monoclinic hafnium oxide, yttrium-on-hafnium substitution neighboring a lutetium-on-hafnium substitution (Y$_\text{Hf}$–Lu$_\text{Hf}$), charge -1, spin 1/2, about C1 symmetry, nucleus: Hf with 7 O at 2.05 to 2.21 Å, 2.1 Å from the atom with the most spin
functional: r2SCAN on HSE06 geometries
remark: this charge is never the stable one; the isotropic part lacks core polarization
A$_{iso}$(¹⁷⁷Hf): -20.5 MHz
dipolar ¹⁷⁷Hf hyperfine coupling constant T (A∥ = a$_{iso}$ + 2T): -0.70 MHz